Calculations on TaWMo2S8 (Pmm2) (+2.4% uniaxial strain along [100]) with PBE+D3(BJ) yield a maximum first-shell S–neighbour separation r_max of 2.447 Å and an average lateral strain of -0.415 %. Calculations on Pb3SSe2 (Immm) (-1.2% equibiaxial strain in (001)) with PBE yield a maximum first-shell S–neighbour separation r_max of 3.041 Å and a lattice strain perpendicular to the (001) planes of 0.889 %. With PBE, we obtain for MoReS2Te2 (Imm2) (+3% equibiaxial strain in (001)) a maximum first-shell S–neighbour separation r_max of 2.358 Å and a lattice strain perpendicular to the (001) planes of -4.296 %. Calculations on Ru2SnSeS2 (Pc) (+2% uniaxial strain along [010]) with PBEsol yield a maximum first-shell S–neighbour separation r_max of 2.550 Å and an average lateral strain of -0.497 %. Calculations on NbSnS4 (C2/m) (+2.4% biaxial strain in the (100) plane) with PBE+D3(BJ) yield a maximum first-shell S–neighbour separation r_max of 2.672 Å and a lattice strain perpendicular to the (100) planes of -2.087 %. Calculations on Na6AsPS4Se4 (P1) (-0.5% equibiaxial strain in (001)) with PBEsol yield a maximum first-shell S–neighbour separation r_max of 2.199 Å and a lattice strain perpendicular to the (001) planes of 0.426 %. With PBEsol, we obtain for MgPbS2 (Pmmn) (uniaxial strain ε = +2% along [100]) a maximum first-shell S–neighbour separation r_max of 3.046 Å and an average lateral strain of -0.558 %. With PBEsol, we obtain for LiCo2S2O2 (Cm) (+0.8% equibiaxial strain in (001)) a maximum first-shell S–neighbour separation r_max of 2.408 Å and a lattice strain perpendicular to the (001) planes of -0.860 %. Calculations on Pt2SSe3 (Cm) (+1.6% biaxial strain in the (100) plane) with PBE+D3(BJ) yield a maximum first-shell S–neighbour separation r_max of 2.452 Å and a lattice strain perpendicular to the (100) planes of -2.153 %. Calculations on Pd3PtSe4S4 (P-1) (-1.5% equibiaxial strain in (001)) with PBEsol yield a maximum first-shell S–neighbour separation r_max of 2.329 Å and a lattice strain perpendicular to the (001) planes of 4.920 %. With rev-vdW-DF2, we obtain for orthorhombic palladium disulfide (Pbca) (-1.5% equibiaxial strain in (001)) a maximum first-shell S–neighbour separation r_max of 2.336 Å and a lattice strain perpendicular to the (001) planes of 3.318 %. With PBE+D3(BJ), we obtain for W3ReS2Se6 (Pm) (+1.5% equibiaxial strain in (001)) a maximum first-shell S–neighbour separation r_max of 2.430 Å and a lattice strain perpendicular to the (001) planes of -0.696 %. With r²SCAN, we obtain for In6Ga2Te7S (Amm2) (-1% uniaxial strain along [100]) a maximum first-shell S–neighbour separation r_max of 2.494 Å and an average lateral strain of 0.277 %. Calculations on ordered Mo0.75W0.25S2 (Imm2) with PBE+D3(BJ) yield a maximum first-shell S–neighbour separation r_max of 2.406 Å. With PBE+D3(BJ), we obtain for ZrPtS4 (P2/m) (uniaxial strain ε = -1.2% along [010]) a maximum first-shell S–neighbour separation r_max of 2.549 Å and an average lateral strain of 0.371 %. With PBE, we obtain for PbAs2S4 (Pnma) (-0.75% equibiaxial strain in (010)) a maximum first-shell S–neighbour separation r_max of 2.525 Å and a lattice strain perpendicular to the (010) planes of 0.202 %. With PBE, we obtain for Rb2GeS3 (C2/m) (-0.5% equibiaxial strain in (100)) a maximum first-shell S–neighbour separation r_max of 2.321 Å and a lattice strain perpendicular to the (100) planes of 0.243 %. Calculations on ordered NaBiS1.5Se0.5 (Imm2) (uniaxial strain ε = -0.8% along [001]) with PBE yield a maximum first-shell S–neighbour separation r_max of 3.118 Å and an average lateral strain of 0.082 %. Calculations on ordered InTe0.5S0.5 (Ima2) (uniaxial strain ε = -1% along [100]) with r²SCAN yield a maximum first-shell S–neighbour separation r_max of 2.493 Å and an average lateral strain of 0.277 %. Calculations on ordered Cd0.25Zn0.75S0.5Te0.5 (Cmm2) (uniaxial strain ε = +1.5% along [001]) with r²SCAN yield a maximum first-shell S–neighbour separation r_max of 2.571 Å and an average lateral strain of -0.548 %. With PBE+D3(BJ), we obtain for ordered NbW0.5Mo0.5S4 (Pmm2) (uniaxial strain ε = +1% along [100]) a maximum first-shell S–neighbour separation r_max of 2.463 Å and an average lateral strain of -0.168 %. With r²SCAN, we obtain for ordered PbS0.5Te0.5 (Pmm2) (+1.5% equibiaxial strain in (100)) a maximum first-shell S–neighbour separation r_max of 3.620 Å and a lattice strain perpendicular to the (100) planes of -1.014 %. Calculations on MnReS4 (P-1) (uniaxial strain ε = -0.75% along [001]) with PBE+D3(BJ) yield a maximum first-shell S–neighbour separation r_max of 2.471 Å and an average lateral strain of 0.178 %. With PBEsol, we obtain for Cd2Zn8S8TeSe (Pm) (-0.75% uniaxial strain along [100]) a maximum first-shell S–neighbour separation r_max of 2.518 Å and an average lateral strain of 0.223 %. Calculations on ordered Hg0.25Zn0.75S0.75Te0.25 (Cm) (uniaxial strain ε = +0.75% along [001]) with PBEsol yield a maximum first-shell S–neighbour separation r_max of 2.536 Å and an average lateral strain of -0.217 %. Calculations on ordered GeS0.4Se0.6 (Immm) with PBEsol yield a maximum first-shell S–neighbour separation r_max of 2.738 Å. With rVV10, we obtain for ordered GeS0.5Se0.5 (Pmn21) (under 1.5 GPa pressure) a maximum first-shell S–neighbour separation r_max of 2.512 Å and a ΔV/V of -4.498 %. Calculations on costibite CoSbS (Pmn21) (at 7.5 GPa) with PBEsol yield a maximum first-shell S–neighbour separation r_max of 2.510 Å and a ΔV/V of -4.919 %. With PBEsol, we obtain for AgCd2AlS4 (Pmn21) (+2% equibiaxial strain in (001)) a maximum first-shell S–neighbour separation r_max of 2.565 Å and a lattice strain perpendicular to the (001) planes of -1.764 %. Calculations on ordered PtS0.5Se0.5Te (Pm) (-1% equibiaxial strain in (001)) with rev-vdW-DF2 yield a maximum first-shell S–neighbour separation r_max of 2.503 Å and a lattice strain perpendicular to the (001) planes of 0.729 %. With PBE, we obtain for CuBiS2 (Pnma) (+3.6% equibiaxial strain in (001)) a maximum first-shell S–neighbour separation r_max of 2.620 Å. Calculations on MoCrO3S3 (Pm) (under 3 GPa pressure) with PBE+D3(BJ) yield a maximum first-shell S–neighbour separation r_max of 2.142 Å and a ΔV/V of -15.84 %.